C16H11FeNO5S2 (P-1) | r2SCAN+rVV10 | ⟨V_Bader⟩(N) 15.7 Å3 | ⟨V_Bader⟩(H) 6.1 Å3 | ⟨V_Bader⟩(Fe) 9.4 Å3 | ⟨V_Bader⟩(C) 9.9 Å3 | ⟨V_Bader⟩(O) 18.8 Å3 | ⟨V_Bader⟩(S) 25.5 Å3